{"formula": "diamond cubic Si", "sg": "Fd-3m", "case": "W on Si's site, charge 0, spin 1, about Td symmetry, nucleus: Si with 3 Si at 2.36 Å and 1 W at 2.45 Å, 2.45 Å from the atom with the most spin, mean of 4 alike", "xc": "r2SCAN on HSE06 geometries", "∫(ρ↑ − ρ↓) dV over the atom's Voronoi cell [electrons]": 0.028}